Computed values

Pd(111) with one top-layer Pd atom replaced by Cu by BEEF-vdW on rescaled rev-vdW-DF2 geometries (remark: the same calculation in rev-vdW-DF2 missed its lab check on pure metals) => substitution energy of Cu for Pd relative to bulk Cu and bulk Pd -0.21 eV, segregation energy relative to the equivalent site 4.5 Å below the surface (negative if this site is favored) 0.07 eV
In-Ga-Zn oxide (amorphous, 3:1:1 metal atomic ratio), In atom (bonded to 6 O at 2.11 to 2.26 Å), quenched, defect-free, sample ID 2 by HSE06 on r²SCAN geometries (remark: such values missed their lab check, which had only other elements; a learned potential made the glass) => indium-115 quadrupolar coupling C_Q 198 MHz
C54 TiSi2(001) / 3 atomic planes of N-terminated rock-salt TiN(111) / bcc Mo(110) junction, bottom → top, 7:18:20 in-plane cells, strain ε_max = 3.1%, twist between close-packed rows θ12 = 15° and θ23 = 0°, a < b < c by r²SCAN + Landauer transport (remark: this method missed its lab check on sharp joins of pure metals; an idealized interface; may not be converged) => AR 3.67 fΩ m², mean electron reflection probability 1 − ⟨T⟩, incident from the bottom TiSi2 lead 61.9 %, average reflection probability R for electrons incident from the upper Mo side 83.1 %, conductance per area from the Landauer formula 0.1977 ×10¹⁵ S/m²
amorphous In-Ga oxide (In:Ga = 1:5), Ga atom (neighbours O at 1.85, 1.85, 1.88 and 1.90 Å; nearest metal Ga at 3.00 Å; 2.34 Å from the defect) at an O vacancy holding one H (charge 0; as H on metal; the missing O was bonded to 1 In and 3 Ga; nearest metals Ga at 1.9 Å, Ga at 2.1 Å, In at 2.3 Å, Ga at 2.3 Å and In at 3.5 Å) by DFT (r2SCAN) (remark: a learned potential made the glass; it may ionize in a larger cell; this form is never the stable one in HSE06) => local s spin magnetization inside the PAW sphere 0.004 electrons, spin-up minus spin-down p occupancy of the atom's PAW sphere 0.005 electrons, d-projected spin population within the atomic PAW sphere 0.003 electrons
In-Ga-Zn oxide (amorphous, 2:2:1 metal atomic ratio), O atom (bonded to 1 In, 1 Ga and 1 Zn; 3.88 Å from the defect) at interstitial H (charge +1; as a hydroxyl; nearest metals Ga at 2.4 Å, Zn at 2.6 Å, In at 2.7 Å, Ga at 2.8 Å and In at 2.9 Å) by DFT (r2SCAN) (remark: not checked against measurements; a learned potential made the glass; without the cell's charged background, about 0.2 eV higher per unit of positive charge; with the core hole its sign may differ) => O 1s BE shift (initial state only) vs. mean O BE of the defect-free film -0.29 eV, initial-state O 1s core-level binding energy shift relative to the same atom in the defect-free structure -0.01 eV
amorphous Al2O3 with 7.2 OH per nm², O atom (in CH2O; bonded to C, and to Al of the surface) of reacted HCHO (turned into CH3O2 (with OH from the slab, on Al)), coverage 0.90 per nm² by r²SCAN ΔSCF on r²SCAN+rVV10 geometries (remark: not checked against measurements; one small patch, and a learned potential made the glass; the surface is metastable, as it has a lower form; other products may be lower) => ΔEB(O 1s) relative to C-bonded O in HCHO gas -3.10 eV, initial-state term of ΔEB(O 1s) relative to O attached to C in HCHO gas -1.50 eV, O 1s core-level shift minus its initial-state part, relative to O bonded to C in gas-phase HCHO -1.60 eV
polar orthorhombic (Pca21) ZrO2 with Gd on 18.8% of the cation sites and compensating vacancies on 4.69% of the O sites, fully relaxed Zr26Gd6O61 supercell, one special quasi-random structure by DFT-PBEsol (remark: not checked against measurements; the polar phase is strongly distorted; a more distorted form of the stress-free polar phase is lower) => tr(ε∞)/3 5.27
gas-phase dissociation TiCp(OMe)⁺ → TiCp + OCH3⁺ (rearranged) by ωB97M-V//ωB97X-D3(BJ) (remark: not checked against measurements; a ground state's spin is unsure) => fragmentation energy at 0 K 6.21 eV
Cu(110) + 5.6 Cl/nm² (adsorbed on the bare surface), removal of one surface atom as CuCl(g), A = 0.72 nm² per surface cell by RPBE//r²SCAN+rVV10 (remark: not checked against measurements; an upper bound) => ΔE_rem (minimum over sites found, any ligands supplied by the surface) 2.75 eV
the gas-phase reaction HfCl4 + Si(OCH3)(OSiH3)3 → Hf(OSi(OSiH3)3)Cl3 + CH3Cl, second reactant: a molecular model of a methoxy group; surface modeled: silica by ωB97M-V//ωB97X-D3(BJ) (remark: not checked against measurements; another of the model's groups binds in the highest saddle, which may lie too low) => ΔH‡(298 K) relative to separated reactants on the singlet surface 128.2 kJ/mol
bilayer of α-In2Se3-type In2S3 (fourfold side up) on α-In2Se3-type In2S3 (fourfold side down) midway between AbBcA BcAaB and AbBcA CaBbC stacking, site letters run upward through the stack, cations lowercase and anions uppercase by HSE06-D3(BJ) on r²SCAN+rVV10 geometries (remark: not checked against measurements; sensitive to the layer spacing, which this method didn't relax) => energy relative to AbBcA BcAaB stacking 31.97 meV per unit cell
the gas-phase dissociation Al(iPr) → Al + iPr by ωB97M-V//ωB97X-D3(BJ) (remark: not checked against measurements) => bond strength (BDE, 0 K) 2.61 eV
missing N atom near the interface of a SiO2 film on GaN(1-100), 0.6 Å into the GaN from interface 2, at a site bonded to 3 Ga + 1 Si, Fermi level at the VBM of GaN, against N2 molecules by hybrid DFT (HSE06) (remark: one site in one model; the defect moves or rebonds away from this site; includes a wider rearrangement of the stack; not converged with the cell's size; not checked against measurements) => E^f (q = +3) -1.88 eV, E^f (q = +2) -0.27 eV
SiC in P63mc, recoiling Si atom, 4H polytype, on one of the polytype's inequivalent sites, bonded to 4 C, 192-atom cell at 0 K, kicked along [-0.2 -0.8 1 0.35], 54° from pointing at a bonded neighbour, on a line that passes 0.7 Å from the Si atom 4.3 Å ahead, one trajectory after a recoil of 67.5 eV by HSE06 on r²SCAN geometries (remark: not checked against measurements) => trajectory maximum of E_pot − E_pot(perfect crystal) 55.89 eV
Ti-doped SnO2 (P42/mnm, 3.12% of Sn sites substituted, 8.6×10²⁰ cm⁻³), periodic neutral impurities, r2SCAN lattice of the undoped host, spin-orbit coupling neglected by LAK on r²SCAN geometries (remark: not checked against measurements) => cell volume times rms matrix element of the dopant potential between conduction states separated by 0.66 Å⁻¹ and lying 1.28 eV from the band edge 65 eV Å³
aqueous conversion of [Fe(C2H8NO)2(OH)2(H2O)2]³⁺ (octahedral, sextet, ligand bound by 2 alcohol OH, protonated at amine N ×2 and coordinated alcohol O ×2) to [Fe(C2H7NO)2(H2O)3]³⁺ (octahedral, sextet, ligand bound by 1 alcohol O, 1 alcohol OH and 1 amine N, protonated at amine N and coordinated alcohol O), balanced by liquid water; ligand, in any protonation state: ethanolamine by PBE0-D3(BJ)/SMD//B3LYP-D4 with no outer waters (remark: not checked against measurements) => standard-state Gibbs free energy change (25 °C) 0.9 kJ/mol
reaction cyclo[C(CH2CH3)CH2CH2CHCH]* → EtCpH* + H* on Ni(111), EtCpH: 1-ethylcyclopentadiene by r²SCAN+rVV10//rev-vdW-DF2 (remark: not checked against measurements) => energy change of the surface reaction, each species adsorbed on its own -0.28 eV
bare TiN(100) slab, reaction Mo(NtBu)2(NMe2)2 → Mo(NtBu)2(NMe2)* + NMe2* (Mo(NtBu)2(NMe2)2 = bis(tert-butylimido)bis(dimethylamido)molybdenum) at a full inhibitor layer of aniline (bound by aniline → C6H6N* + ½ H2; 4.5 per nm²), less one molecule per cell,, slab cell with a surface area of 1.78 nm² by r²SCAN+rVV10 (remark: not checked against measurements; other bonds change too; the inhibitors move aside, over an unknown barrier) => energy of the adsorbed products relative to the separated reactants 0.49 eV
Gd,Nb-codoped polar orthorhombic ZrO2 (Pca2₁) with 12.5% Gd and 12.5% Nb on the cation sites, stress-free, one SQS (Zr24Gd4Nb4O64), homogeneous switching, polar layers become spacers and spacers become polar by r²SCAN+rVV10 (remark: this method missed its lab check; real films switch at far lower fields) => forward intrinsic coercive field (maximum-slope estimate from the switching path) 6.8 MV/cm, intrinsic coercive field from max. dE/dP along the path, backward switching 7.5 MV/cm
Si42C10O64 model of amorphous silicon oxycarbide containing 9 at.% carbon and no hydrogen, reaction Si-O + HCl → Si-Cl + H-O of one molecule with one Si-O bond, representative scissile bond of 1.63 Å, attacked Si center 4-fold coordinated by O, departing O 2-fold by Si with a bond angle of 134° by r²SCAN+rVV10 (remark: this method missed its lab check on reaction energies; the glass is a bond-switching model; the attacked bond doesn't fully break) => energy of reaction from the separated gas molecule and glass, negative when energetically favored 1.02 eV
amorphous InGaZnO4 of low density (5.53 g/cm³), O atom (bonded to 2 In and 1 Ga; 3.83 Å from the defect) at interstitial H (charge +1; as a hydroxyl; nearest metals Ga at 2.3 Å, Zn at 2.6 Å, Zn at 2.7 Å, Ga at 2.9 Å and In at 3.1 Å) by HSE06 on r²SCAN geometries (remark: such values missed their lab check; a learned potential made the glass) => oxygen-17 quadrupolar coupling C_Q 5.14 MHz
gas-phase dissociative ionization e⁻ + Ru(dmbd)(CO) → Ru(dmbd) + CO⁺ + 2 e⁻, dmbd: 2,3-dimethylbutadiene by PBE0-D3(BJ)//ωB97X-D3(BJ) (remark: not checked against measurements) => reaction threshold energy from thermochemistry at 0 K 16.41 eV
conversion of adsorbed Hf(NH)I3 to adsorbed Hf(HI)NI2 on the Hf/N-terminated HfN(100) surface by harmonic transition-state theory on optB88-vdW//rev-vdW-DF2 (remark: the same calculation in rev-vdW-DF2 missed its lab check on barriers; the program warned about an electronic state) => log10(kf/s⁻¹) at 200 °C -20.1, log10(kf/s⁻¹) at 300 °C -14.2, log10(kf/s⁻¹) at 400 °C -10.0, 300 °C reverse rate constant, log10(k/s⁻¹) 11.2
single O2 molecule in an interstitial position in amorphous 1:2 In-Zn oxide, at the edge of a void, settling at charge 0 as a triplet O2 molecule attached by a 2.62 Å O–In bond, the remaining O having zero metal coordination by HISS (remark: a learned potential made the glass; not checked against measurements, and a related check on crystals missed; one site in one model) => (0/−2) transition level below the conduction band 0.96 eV, (0/−1) acceptor level below the conduction band 1.16 eV, (−1/−2) double acceptor level below the conduction band 0.76 eV
B2 AuCd, geometry optimized at the r²SCAN level by hybrid DFT (HSE06) (remark: the lattice has imaginary phonons at 295 K in one or more functionals) => ρ₀ × λ, isotropic constant electron mean free path 9.32 ×10⁻¹⁶ Ω m²
cubic BP, As interstitial (As(i)), in the q = -1 charge state by HSE06 (partly with r²SCAN force constants) + T-matrix (remark: not checked against measurements; from a small supercell, whose images affect the defect strongly) => ν_res for phonon scattering 4.1 THz
In-Ga-Zn oxide (amorphous, 5:1:6 metal atomic ratio), In atom (bonded to 5 O at 2.04 to 2.28 Å), quenched, defect-free, sample ID 3 by HSE06 on r²SCAN geometries (remark: such values missed their lab check, which had only other elements; a learned potential made the glass) => indium-115 quadrupolar coupling C_Q -268 MHz
hexagonal Al3Y in P63/mmc, Al vacancy (V(Al)) by PBEsol + transition-state theory with r²SCAN vibrations (remark: the same calculation in r2SCAN missed its lab check on diffusion in compounds) => log10 D_defect (cm²/s) at 300 °C, in-plane (⊥ c) -16.9
BBr2(CO)⁻ formation by electron attachment to gas-phase BBr3(CO) with loss of a neutral bromine atom by r²SCAN-D4//ωB97X-D3(BJ) (remark: not checked against measurements) => reaction threshold energy from thermochemistry at 0 K 1.01 eV
a stack of pseudomorphic In0.5Ga0.5P on GaAs(001), interface 1 by HISS (remark: the alloy is an ordered stand-in; the same calculation in HSE06 missed its lab check) => valence band offset (VBM of GaAs less that of In0.5Ga0.5P) 0.38 eV
unsupported 8-cation-layer (101) slab cleaved from ferroelectric o-HfO2 (Pca21), polar along c, added OH⁻/H⁺ ion pairs at 1 per 36 Å² cell, anion on the positive face and cation on the negative by r²SCAN+rVV10 (remark: not checked against measurements; sensitive to the arrangement of H; the k-mesh can miss a band edge) => ionization energy at the positive polar face 6.26 eV, ionisation potential at the negatively polarised face 6.06 eV, electron affinity of the positive polar surface 1.83 eV, χ (P⁻ surface) 1.64 eV, calculated bandgap energy (counting any surface states) 4.43 eV
bare anatase TiO2(001) surface, etch step *TiF + HF(g) → *TiF-F + H (on 1 OH) (HF splitting its H-F bond; once the site has reacted with 1 HF), A = 1.28 nm² per surface cell by HSE06-D3(BJ)//r²SCAN+rVV10 (remark: not checked against measurements) => adsorption energy before reaction (negative if bound) -0.64 eV, E(product) − E(separated reactants) -0.70 eV